Crystal	Symmetry	Functional	Formation energy [eV per atom]
tetragonal Sr2CaAl3	#123	r2SCAN	-0.15